Simulation summary

Co(CO)(NO)⁻ formation through loss of neutral N₂ in DEA to gaseous Co(CO)(NO)(N₂) was studied in CCSD(T)//ωB97X-D3(BJ) (remark: not checked against measurements; some of this molecule's thresholds have a large triples correction), where its thermochemical onset at 0 K equals -0.71 eV.
Within DFT (r2SCAN), a substitutional Ge impurity at the Y site paired with the O self-interstitial (Ge_Y–Oᵢ) in cubic Y₂O₃ (Ia3̄) (charge +1, C1 symmetry, local vibrational mode: the only one found about its light atoms, mainly a stretch of O-O) (remark: its lab check passed, but had no case like this) is found to have a harmonic wavenumber ν̃ of 897 cm-1, a harmonic wavenumber after ¹⁶O → ¹⁸O isotopic substitution of the defect's oxygen of 873 cm-1 and a harmonic wavenumber ν̃ with oxygen-18 substituted for one oxygen-16 atom at a distance of 1.47 Å from the defect's oxygen of 870 cm-1.
Within r2SCAN+rVV10, the reaction Ti(OiPr)4 → Ti(OiPr)3* + OiPr* (dissociative adsorption) on bare HfO₂(1̄11) slab of the monoclinic polymorph (A = 1.31 nm² per surface cell) is found to have a Ti–O distance for the bond formed in the reaction, in the product of 2.13 angstrom and an O–Hf distance for the bond formed in the reaction, in the product of 2.00 angstrom.
Within r2SCAN ΔSCF, the nearest metal to an H on metal at an O vacancy holding one H (charge -1; with two electrons trapped on metals) in amorphous phase of In-Ga-Zn-O with 1:2:1 cation stoichiometry (remark: not checked against measurements; a learned potential made the glass; some sites may ionize in a larger cell; some sites aren't minima in HSE06; some sites include a lasting rearrangement of the glass; most sites are probably less stable than at charge +1) is found to have a site-to-site variation (1σ) in the Ga 2p core-level shift across the 15 sites where the atom in question is Ga of 0.27 eV.
An interstitial P atom (Pᵢ) in Ni (Fm3̄m) (ferromagnetic state, most favorable site, P–Ni coordination number 6) was studied in RPBE (remark: rough, from a coarse k-mesh), where its relaxation volume equals 18.8 Å3.
Within DFT (r2SCAN), an O atom (bonded to 2 In, 1 Ga and 1 Zn; to 2 In and 1 Ga without the defect; 3.23 Å from the defect) at an O vacancy (charge +2; the missing O was bonded to 2 In and 1 Ga; nearest metals In at 2.0 Å, Ga at 2.1 Å, Ga at 2.5 Å, In at 2.7 Å and Ga at 3.3 Å) in InGaZnO₄ quenched into the amorphous state at 3 K ps⁻¹ (remark: such values missed their lab check; a learned potential made the glass) is found to have a NQCC C_Q for ¹⁷O of -2.48 MHz and an electric-field-gradient (EFG) asymmetry η of 0.61.
Within RPBE//rev-vdW-DF2, the reaction Mo(N(CH3)2)4* → Mo(CH3NCH2)(N(CH3)2)3* + H* on Mo(110) precovered with 14.3 Al per nm² (1.75 nm² cell) (remark: the barrier may be too high, as the path starts above the reactants' lowest state; it binds differently on the clean surface) is found to have a ΔE_a,app (covered − clean), with gas-phase reference states of 1.38 eV.
Within r2SCAN on HSE06 geometries, a substitutional Ga impurity at the Si site paired with a substitutional Sn impurity at the Si site (GaSi–SnSi) in low quartz (SiO₂) (charge 0, spin 1/2, about C1 symmetry, nucleus: Sn with 4 O at 1.89 to 2.00 Å, part of the defect, 2.0 Å from the atom with the most spin) is found to have a ∫(ρ↑ − ρ↓) dV over the atom's Voronoi cell of -0.009 electrons.